At the DFT-r2SCAN level, Hg2ZnSe3 (11-20) (space group P3m1) (10.5 Å thick film) shows an ionization potential (IP) of 5.6 eV.

At the r2SCAN+rVV10 level, silver incorporated on the calcium sublattice (Ag_Ca) in CaMgSc4O8 (space group R3m) (substituted fraction x = 1/4) shows a substitution energy of 6.7 eV.

According to DFT-PBEsol, Sn3SiO8 (space group P3m1) has a directionally averaged hole effective mass (harmonic mean) of 2.976 m₀.

At the DFT-HSE06 level, Y3InS (100) (space group Cmcm) (5.8 Å thick film) (remark: doubtful: it includes the strain energy of another functional's geometry) shows a surface energy γ of 1.2 J/m2.